Simulation summary

hafnium(IV) silicate (I4$_1$/amd, no. 141), F$_{\mathrm{i}}$, Δμ$_i$ = 0 for all elements, relative to the elemental phases
functional: HSE06
remark: a lower state may be missing; not checked against measurements
formation energy with Fermi level in mid gap: -0.03 eV
most stable charge with Fermi level in mid gap: -1 e
formation energy with Fermi level at valence band top (charge +2): -1.61 eV
formation energy with Fermi level at valence band top (charge +1): -0.80 eV
formation energy with Fermi level at valence band top (charge -1): 3.58 eV

an isolated pair of neutral Y and In atoms, lowest electronic state found, relative to the separate atoms
functional: scalar-relativistic CCSD(T)
remark: not checked against measurements
interaction energy (0.9 Å apart): 353.1 eV
interaction energy (1 Å apart): 224.9 eV
interaction energy (1.1 Å apart): 148.4 eV
interaction energy (1.2 Å apart): 100.4 eV
interaction energy (1.3 Å apart): 68.93 eV
interaction energy (1.4 Å apart): 47.58 eV

CaF2-type cobalt disilicide, S$_{\mathrm{Co}}$
functional: GGA-PBEsol
remark: not checked against measurements
isotropic principal value of the elastic dipole (positive if it expands the crystal): 10.7 eV

solid Y(C9H19N2)(C5Me5)2 (C9H19N2 has SMILES CCC(=NC(C)C)[N-]C(C)C), P21/c phase, molecular solid, 4 formula units in each primitive cell
functional: r2SCAN+rVV10//rev-vdW-DF2
remark: the same calculation in rev-vdW-DF2 missed its lab check on differences between like compounds
static sublimation energy (no vibrations): 156.6 kJ/mol
sublimation enthalpy at 298 K (estimated as the static energy minus 2RT): 151.7 kJ/mol

C-doped InP (F-43m, 6.25% of In sites substituted, 1.2×10²¹ cm⁻³), periodic array of neutral dopants, at the undoped r2SCAN+rVV10 lattice, site symmetry 3m, no spin-orbit coupling
functional: HSE06 on r2SCAN geometries
remark: not checked against measurements
calculated band gap of the undoped host: 1.393 eV

anatase titanium(IV) oxide (I4$_1$/amd, no. 141), (H$_{\mathrm{i}}$–N$_{\mathrm{O}}$) defect complex, charge +1, spin 1/2, about Cs symmetry, nucleus: O with 3 Ti at 1.83 to 2.01 Å, 4.28 Å from the atom with the most spin
functional: r2SCAN on HSE06 geometries
remark: this charge is never the stable one; in a test radical the isotropic part was over 25% off the all-electron value
isotropic ¹⁷O hyperfine coupling a: -3.31 MHz
axial ¹⁷O hyperfine coupling b (A∥ = a + 2b): -3.36 MHz

iridium (Fm-3m, no. 225), isolated 1.78 nm thick (111) slab, 8 atomic planes, ordered array of 7.8 F adatoms per nm² on the upper surface, at 300 K, current flow in the [10-1] direction, resolved by projecting onto atom-centered spheres
functional: r²SCAN
share of the ballistic conductance (on the adsorbed F): 1.0 %
share of the ballistic conductance (layer 1 from the top): 13.2 %
share of the ballistic conductance (layer 2 from the top): 11.7 %
share of the ballistic conductance (layer 3 from the top): 10.9 %
share of the ballistic conductance (layer 4 from the top): 11.5 %
share of the ballistic conductance (layer 5 from the top): 11.2 %

gas-phase reaction In(nPr)3 → InH(nPr)2 + propene
functional: ωB97M-V//PBE0-D3(BJ)
remark: not checked against measurements
activation enthalpy at 298 K (one step): 143.0 kJ/mol
Gibbs energy of activation at 298 K and 1 bar (one step): 142 kJ/mol
Gibbs energy of activation at 500 K and 1 bar (one step): 140 kJ/mol
Gibbs energy of activation at 700 K and 1 bar (one step): 137 kJ/mol

La-Nb co-doped m-Hf$_{0.5}$Zr$_{0.5}$O$_2$ (P21/c), 12.5 cat% La and 12.5 cat% Nb, zero external stress, random alloy modelled by one Hf$_{12}$Zr$_{12}$La$_4$Nb$_4$O$_{64}$ SQS
functional: r2SCAN+rVV10
remark: not checked against measurements; the monoclinic phase is strongly distorted
calculated band gap (counting any defect levels): 3.30 eV

the gas-phase reaction TaF4(NEt2) → TaF4(NHEt) + C2H4
functional: ωB97M-V//PBE0-D3(BJ)
remark: not checked against measurements
activation enthalpy at 298 K (one step): 290.4 kJ/mol
Gibbs energy of activation at 298 K and 1 bar (one step): 287 kJ/mol
Gibbs energy of activation at 500 K and 1 bar (one step): 284 kJ/mol
Gibbs energy of activation at 700 K and 1 bar (one step): 281 kJ/mol

N on O's site in amorphous In-Zn oxide (In:Zn = 1:1), at an O site originally bonded to In at 2.10 Å, In at 2.14 Å, In at 2.17 Å, In at 2.18 Å, Fermi level at the conduction band minimum, against ½N2 and ½O2
functional: DD-PBE0
remark: a learned potential made the glass; not checked against measurements, and a related check on crystals missed; one site in one model
formation energy (charge +1): 5.29 eV
formation energy (charge -1): 3.78 eV

gaseous N,N'-diisopropyl-N'',N''-dimethylguanidine (Hguan), C atom (bonded to 3 H and N; one of 2 alike), isolated, in vacuum
functional: HSE06 ΔSCF on r2SCAN+rVV10 geometries
core-level C 1s binding energy (from the vacuum level, calibrated to one measured line): 291.01 eV
core-level C 1s binding-energy shift (relative to C bonded to 4 H in gaseous CH4): 0.17 eV

amorphous InGaZnO4, Ga atom (bonded to 4 O; 3.99 Å from the defect) at an O vacancy (charge +2; the missing O was bonded to 2 In and 1 Ga; nearest metals In at 2.3 Å, Ga at 2.9 Å, In at 3.0 Å, Ga at 3.7 Å and Ga at 3.8 Å)
functional: LAK on r2SCAN geometries
remark: such values missed their lab check; a learned potential made the glass
quadrupole coupling C_Q of ⁷¹Ga: -15.5 MHz

the aqueous equilibrium [Co(NH3)5(H2O)]³⁺ + NH3 ⇌ [Co(NH3)6]³⁺ + H2O
functional: DLPNO-CCSD(T)/CBS//B3LYP-D4 plus ωB97M-V/SMD solvation with no outer waters
remark: the same calculation in ωB97M-V/SMD missed its lab check; the method's mean absolute error on like measurements is 9.5 log units
log10 of the binding constant at 25 °C: 8.6

the Si vacancy on Si-terminated MnP-type NiSi(101), top atoms shifted to the lowest form found in the cut's own cell
functional: RPBE + transition-state theory with r2SCAN vibrations
remark: the same calculation in r2SCAN missed its lab check on pure metals' adatoms; a lower path may exist; this form of the face wouldn't be stable in equilibrium
log10 of the defect's own diffusion coefficient in cm²/s at 300 °C (across [010]): -15.4
log10 of the surface mass-transport diffusivity δD in cm³/s at 100 °C (across [010], stoichiometric crystal): -38.6
log10 of the surface mass-transport diffusivity δD in cm³/s at 300 °C (across [010], stoichiometric crystal): -28.9
log10 of the surface mass-transport diffusivity δD in cm³/s at 400 °C (across [010], stoichiometric crystal): -26.3

polar orthorhombic Hf$_{0.5}$Zr$_{0.5}$O$_2$ (space group 29) with cation-site Sb at 18.8% and compensating O vacancies on 4.69% of the O sublattice, cell and ions relaxed to zero stress, single Hf$_{13}$Zr$_{13}$Sb$_6$O$_{61}$ SQS cell, single-domain state, 1 along the long axis, 3 along P measured from the fluorite phase
functional: r2SCAN+rVV10
remark: not checked against measurements
piezoelectric constant e33: -0.99 C/m²
piezoelectric constant e31: -1.60 C/m²
piezoelectric constant e32: -1.24 C/m²
piezoelectric constant e15: -0.43 C/m²
piezoelectric constant e24: 0.42 C/m²

*SiBrCH3 → *SiCH3 + *Br on Mo3Si(110) (Si-terminated)
functional: harmonic transition-state theory on r2SCAN+rVV10//rev-vdW-DF2
remark: the same calculation in rev-vdW-DF2 missed its lab check on barriers
log10 of the forward rate constant in s⁻¹ (200 °C): 10.5
log10 of the forward rate constant in s⁻¹ (300 °C): 11.0
log10 of the forward rate constant in s⁻¹ (400 °C): 11.3
log10 of the backward rate constant in s⁻¹ (300 °C, per site at unit coverages): 9.3

InAl$_7$N$_8$ (Cm, no. 8), La$_{\mathrm{Al}}$, alloy with ordered site occupancy, 2a crystallographic site with 4 adjacent nitrogen atoms, 1.91 Å away on average
functional: HSE06
highest stable charge: 1 e
lowest stable charge: 0.00 e

a-HfO$_2$ with a surface OH coverage of 6.7 per nm², reaction O-H* + Hf(NMe2)4 → O-Hf(NMe2)3* + HNMe2 (Hf(NMe2)4 = tetrakis(dimethylamido)hafnium) at a full inhibitor layer of ethanethiol (bound by EtSH + OH* → C2H5S* + H2O; 3.3 per nm²), supercell area 1.19 nm², p$_{gas}$ = 10 Pa
functional: transition-state theory on optB88-vdW//r2SCAN+rVV10
remark: not checked against measurements; from a constrained structure, not a true saddle; one patch of a glass that a learned potential made; with estimated vibrations
Arrhenius activation energy of the reaction from the adsorbed state (250 °C): 1.01 eV
log10 of the rate constant of the reaction from the adsorbed state in s⁻¹ (250 °C): 5.8
log10 of the reverse rate constant in s⁻¹ (250 °C): 5.7
log10 of the reaction probability per collision (250 °C): -11.1

bare α-Al$_2$O$_3$ (0001) substrate, F atom (bonded to B, and to Al of the surface) of intact adsorbed BF3, adsorption density 0.73 nm⁻²
functional: r2SCAN ΔSCF on r2SCAN+rVV10 geometries
remark: not checked against measurements; partly dissociated, with a bond stretched by over 18%
core-level F 1s binding-energy shift (relative to F bonded to B in gaseous BF3): -2.83 eV
initial-state part of the F 1s shift (relative to F bonded to B in gaseous BF3): -0.93 eV
final-state (screening) part of the F 1s shift (relative to F bonded to B in gaseous BF3): -1.90 eV

Pd3In (Pm-3m)
functional: TASK
remark: not checked against measurements
ballistic conductance per area (across the (001) plane): 0.718 ×10¹⁵ S/m²
ballistic conductance per area (across the (110) plane): 0.739 ×10¹⁵ S/m²
ballistic conductance per area (across the (111) plane): 0.739 ×10¹⁵ S/m²
ballistic conductance per area (mean over all planes): 0.730 ×10¹⁵ S/m²

Ru(0001)-(2×2)-O (0.25 ML, hcp sites), bis(ethylcyclopentadienyl)ruthenium adsorbed, simulation cell cross-section 1.01 nm²
functional: transition-state theory on r2SCAN+rVV10
remark: not checked against measurements; crowded by its periodic images
Arrhenius activation energy of molecular desorption (250 °C): 1.44 eV
log10 of the prefactor of molecular desorption in s⁻¹ (250 °C): 17.9
log10 of the rate constant of molecular desorption in s⁻¹ (150 °C): 0.7
log10 of the rate constant of molecular desorption in s⁻¹ (250 °C): 4.0
log10 of the rate constant of molecular desorption in s⁻¹ (350 °C): 6.2
log10 of the rate constant of molecular desorption in s⁻¹ (450 °C): 7.8

hydrogenated amorphous silicon carbonitride (SiCN:H) with 21% H (modelled as Si46N32C26H28), reaction Si-C + NH3 → Si-NH2 + H-C of one molecule with one Si-C bond, at one 1.88 Å bond picked as typical, with the attacked Si bonded to 2 N and 2 C, and the leaving C to 1 H and 3 Si at angles of 109°, 114° and 116° to the bond
functional: r2SCAN+rVV10
remark: the glass is a bond-switching model; this glass's gap and easiest reactions may be those of defects
calculated gap of the cell at Γ (before the molecule comes): 1.75 eV
calculated gap of the cell at Γ (with the molecule beside it, before it reacts): 1.76 eV
calculated gap of the cell at Γ (at the transition state): 1.75 eV
calculated gap of the cell at Γ (in the product): 1.75 eV

wurtzite ZnO alloyed with Mg at 33.3% of the cation sites, (0001) layer under equibiaxial strain of +2%, one Zn$_{32}$Mg$_{16}$O$_{48}$ special quasi-random cell, domain-wall-free polarity inversion through the h-BN-like layered structure
functional: r2SCAN+rVV10
remark: not checked against measurements
switching barrier: 97.6 meV per formula unit
energy of the reversed state relative to the start, with the dopants left in place: -0.1 meV per formula unit